crystal	space group	system	functional	result
SnSb<sub>2</sub>O<sub>7</sub>	C2/c, #15	compare: mixture	BEEF-vdW	BEEF-vdW formation energy -1.319 eV per atom; BEEF-vdW ensemble spread in E<sub>form</sub> 0.166 eV per atom; spread in the energy relative to the mixture of competing phases 1 meV per atom; proportion of ensemble members predicting it to be more stable than the competing-phase mixture 99 %
Ta<sub>5</sub>C<sub>3</sub>	Cm, #8	compare: mixture	BEEF-vdW	BEEF-vdW formation energy -0.605 eV per atom; BEEF-vdW ensemble spread in E<sub>form</sub> 0.154 eV per atom; spread in the energy relative to the mixture of competing phases 4 meV per atom; proportion of ensemble members predicting it to be more stable than the competing-phase mixture 85 %
Pd<sub>5</sub>As<sub>3</sub>	Amm2, #38	compare: mixture	BEEF-vdW	BEEF-vdW formation energy -0.280 eV per atom; BEEF-vdW ensemble spread in E<sub>form</sub> 0.087 eV per atom; spread in the energy relative to the mixture of competing phases 17 meV per atom; proportion of ensemble members predicting it to be more stable than the competing-phase mixture 5 %
cubic rubidium lead trichloride	-	compare: mixture	BEEF-vdW	BEEF-vdW formation energy -1.635 eV per atom; BEEF-vdW ensemble spread in E<sub>form</sub> 0.140 eV per atom; spread in the energy relative to the mixture of competing phases 39 meV per atom; proportion of ensemble members predicting it to be more stable than the competing-phase mixture 15 %
NbRuWTe6	P-1	compare: mixture	BEEF-vdW	BEEF-vdW formation energy -0.255 eV per atom; BEEF-vdW ensemble spread in E<sub>form</sub> 0.109 eV per atom; spread in the energy relative to the mixture of competing phases 17 meV per atom; proportion of ensemble members predicting it to be more stable than the competing-phase mixture 56 %
ScPdB	Pmmm	compare: mixture	BEEF-vdW	BEEF-vdW formation energy -0.777 eV per atom; BEEF-vdW ensemble spread in E<sub>form</sub> 0.063 eV per atom; spread in the energy relative to the mixture of competing phases 10 meV per atom; proportion of ensemble members predicting it to be more stable than the competing-phase mixture 0.00 %
CaPdAs	Pnma, #62	compare: elements	BEEF-vdW	BEEF-vdW formation energy -0.917 eV per atom; BEEF-vdW ensemble spread in E<sub>form</sub> 0.123 eV per atom
TiAu6	C2/m	compare: mixture	BEEF-vdW	BEEF-vdW formation energy -0.157 eV per atom; BEEF-vdW ensemble spread in E<sub>form</sub> 0.090 eV per atom; spread in the energy relative to the mixture of competing phases 2 meV per atom; proportion of ensemble members predicting it to be more stable than the competing-phase mixture 0.00 %
V<sub>3</sub>W<sub>2</sub>B<sub>4</sub>C<sub>3</sub>	P-6m2, #187	compare: mixture	BEEF-vdW	BEEF-vdW formation energy -0.458 eV per atom; BEEF-vdW ensemble spread in E<sub>form</sub> 0.103 eV per atom; spread in the energy relative to the mixture of competing phases 32 meV per atom; proportion of ensemble members predicting it to be more stable than the competing-phase mixture 2 %
Pd<sub>2</sub>SnRuTe<sub>6</sub>	P2/m, #10	compare: mixture	BEEF-vdW	BEEF-vdW formation energy -0.272 eV per atom; BEEF-vdW ensemble spread in E<sub>form</sub> 0.075 eV per atom; spread in the energy relative to the mixture of competing phases 5 meV per atom; proportion of ensemble members predicting it to be more stable than the competing-phase mixture 0.00 %
Nb<sub>3</sub>NiSi<sub>2</sub>	Pnma, #62	compare: mixture	BEEF-vdW	BEEF-vdW formation energy -0.665 eV per atom; BEEF-vdW ensemble spread in E<sub>form</sub> 0.138 eV per atom; spread in the energy relative to the mixture of competing phases 12 meV per atom; proportion of ensemble members predicting it to be more stable than the competing-phase mixture 41 %
WMo<sub>2</sub>O<sub>7</sub>	P-1, #2	compare: mixture	BEEF-vdW	BEEF-vdW formation energy -1.963 eV per atom; BEEF-vdW ensemble spread in E<sub>form</sub> 0.277 eV per atom; spread in the energy relative to the mixture of competing phases 7 meV per atom; proportion of ensemble members predicting it to be more stable than the competing-phase mixture 0.00 %
Sc<sub>3</sub>ZrN	P6<sub>3</sub>/mmc, #194	compare: mixture	BEEF-vdW	BEEF-vdW formation energy -0.755 eV per atom; BEEF-vdW ensemble spread in E<sub>form</sub> 0.107 eV per atom; spread in the energy relative to the mixture of competing phases 9 meV per atom; proportion of ensemble members predicting it to be more stable than the competing-phase mixture 8 %
LaAl<sub>3</sub>Te<sub>6</sub>	C2/c, #15	compare: mixture	BEEF-vdW	BEEF-vdW formation energy -0.728 eV per atom; BEEF-vdW ensemble spread in E<sub>form</sub> 0.113 eV per atom; spread in the energy relative to the mixture of competing phases 14 meV per atom; proportion of ensemble members predicting it to be more stable than the competing-phase mixture 14 %
PdTa2O7	C2/c	compare: mixture	BEEF-vdW	BEEF-vdW formation energy -2.038 eV per atom; BEEF-vdW ensemble spread in E<sub>form</sub> 0.262 eV per atom; spread in the energy relative to the mixture of competing phases 4 meV per atom; proportion of ensemble members predicting it to be more stable than the competing-phase mixture 0.00 %
TaMo<sub>4</sub>C	I4/mmm, #139	compare: mixture	BEEF-vdW	BEEF-vdW formation energy -0.202 eV per atom; BEEF-vdW ensemble spread in E<sub>form</sub> 0.067 eV per atom; spread in the energy relative to the mixture of competing phases 4 meV per atom; proportion of ensemble members predicting it to be more stable than the competing-phase mixture 93 %